First-principles data

Within DFT-PBEsol, the 180° (010) wall between ferroelectric domains of Pca21 orthorhombic ZrO₂ (tetragonal displacement pattern conserved, zero shift between polar layers, (ε_a, ε_b) = (-3%, 0%) perpendicular to P) (remark: not checked against measurements; the wall didn't survive in r2SCAN+rVV10; the cell's two walls differ) is found to have an areal energy density of the domain wall of 217.7 mJ/m². Within LAK on r2SCAN geometries, an O atom (bonded to 2 Ga and 1 Zn; 2.73 Å from the defect) at interstitial H (charge +1; as a hydroxyl; nearest metals In at 2.6 Å, Ga at 2.6 Å, In at 2.7 Å, Ga at 2.7 Å and Ga at 3.0 Å) in amorphous 2:2:1 indium-gallium-zinc oxide (remark: such values missed their lab check; a learned potential made the glass) is found to have a ¹⁷O NMR quadrupolar coupling parameter C_Q of 4.81 MHz. Within HSE06 on r2SCAN geometries, interstitial Al in amorphous Si₂N₂O (q = +3, E_F = E_g/2 above the VBM, average of the lowest-energy sites of all cells) (remark: not checked against measurements; a learned potential made the glass; the guest binds to a flaw of the glass in some cells) is found to have a solution energy relative to an isolated Al atom of -1.21 eV. oxygen vacancy near the interface of (0001)-oriented GaN with Al₂O₃ (GaN(0001̄)/a-Al₂O₃, N face, interface 2, 2.9 Å into a-Al₂O₃, site coordinated by 3 Al) was studied in HISS (remark: one site in one model; includes a wider rearrangement of the stack; a lower structure may be missing; the same calculation in HSE06 missed its lab check), where its Hubbard U of the defect level, U_eff, with q = +1 as the middle charge state equals -0.66 eV. Within r2SCAN+rVV10, polar orthorhombic (Pca21) Hf0.5Zr0.5O2 with uncompensated vacancies on 6.25% of the O sites (stress-free, one quasi-random Hf16Zr16O60 cell) (remark: not checked against measurements) is found to have an a of 5.246 Å, a lattice parameter b of 5.043 Å and a lattice constant c of 5.020 Å. The reaction 1/2 F2(g) → F(surface) on clean Mo(110) surface after uptake of 7.2 F atoms/nm² (A = 0.84 nm² per surface cell) was studied in RPBE//r2SCAN+rVV10 (remark: r2SCAN+rVV10 missed its lab check), where its average reaction energy from zero to this coverage equals -3.69 eV and its mean ΔE_rxn from 4.8 nm⁻² up to this coverage equals -3.72 eV. WOI on the (110) surface of tungsten was studied in r2SCAN+rVV10//rev-vdW-DF2 (remark: the same calculation in rev-vdW-DF2 missed its lab check on binding energies), where its free energy of adsorption with harmonic vibrational contributions at 200 °C and 10 Pa equals -5.53 eV, its free energy of adsorption with harmonic vibrational contributions at 300 °C and 10 Pa equals -5.22 eV and its free energy of adsorption with harmonic vibrational contributions at 400 °C and 10 Pa equals -4.92 eV. wurtzite GaN with La on 8.33% of the cation sites ((0001) film at +3% biaxial strain, one quasi-random Ga44La4N48 cell, single domain) was studied in DFT (LDA) (remark: not checked against measurements), where its C11 equals 264 GPa, its C12 equals 94 GPa, its C13 equals 93 GPa, its C33 equals 299 GPa and its C44 equals 85 GPa. the aqueous cleavage of the Hf-O bond of Hf(OH)3-OZr(OH)3 (a cluster model of doped or mixed HfO2) by HF with H3O⁺ (with 3 extra waters treated explicitly, 1 mol L⁻¹ preassembled etchant, metal first coordinates the incoming group) was studied in ωB97M-V/C-PCM//B3LYP-D4 (remark: this method missed its lab check; includes the metal's uptake of water; the metal may hold too few waters; forms with a further bridge, which can be much lower, were left out), where its Gibbs free energy of the reactant complex relative to the separated reactants at 25 °C equals -154.7 kJ mol⁻¹, its G_rel of the 1st TS (forming Hf–F bond, 25 °C, zero at separated reactants) equals -146.7 kJ mol⁻¹, its ΔG for forming the first intermediate, with the bond unbroken and a new non-water ligand on the metal, from the separate reactants at 25 °C equals -237.1 kJ mol⁻¹, its TS2 free energy vs. free reactants (2 H transfers, 25 °C) equals -159.4 kJ mol⁻¹, its ΔG(IM2) relative to isolated reactants (bond unbroken, new metal-bound group other than H₂O, T = 25 °C) equals -245.6 kJ mol⁻¹ and its ΔG‡ for Hf-O bond cleavage via TS3 measured from the separated reactants at 25 °C equals -156.2 kJ mol⁻¹. An H atom (neighbours Ga at 1.79 Å (which has 4 O), In at 1.94 Å (4 O); nearest O at 2.53 and 2.64 Å) at an O vacancy holding one H (charge +1; as H on metal; the missing O was bonded to 2 In and 1 Ga; nearest metals Ga at 1.5 Å, In at 2.2 Å, In at 2.7 Å, Ga at 3.5 Å and Ga at 3.6 Å) in a-InGaZnO₄ cooled at a rate of 270 × 10¹² K/s was studied in HSE06 on r2SCAN geometries (remark: such values missed their lab check, which had only other elements; a learned potential made the glass), where its ²H quadrupole coupling constant C_Q equals 0.059 MHz and its electric-field-gradient (EFG) asymmetry η equals 0.18. substitutional Ge_(1−x)Tl_x (Fd-3m, x = 3.12%, [Tl] = 1.4×10²¹ cm⁻³) (periodic arrangement of neutral dopant atoms, undoped bulk r2SCAN cell dimensions, without spin-orbit coupling, E_CBM evaluated at L) was studied in HSE06 on r2SCAN geometries (remark: not checked against measurements), where its shift of the valence band maximum on doping, referenced to the host atomic cores equals 0.270 eV, its unfolded weight at the valence band edge E_v equals 89 %, its Tl character at the top of the valence band equals 6.3 %, its CBM shift upon doping, with host-core alignment equals 0.088 eV, its Bloch character retained by the conduction band edge equals 93 % and its projection of the CBM state onto Tl equals 2.0 %. CCCCC(a) → CCCC(a) + C(a), Mo₃Si(110), Si termination was studied in rev-vdW-DF2 (remark: this method missed its lab check; the barrier may be far too high, as the path may not begin at the reactant's lowest pose), where its E_TS − E_IS, with the adsorbed reactant as initial state equals 1.39 eV.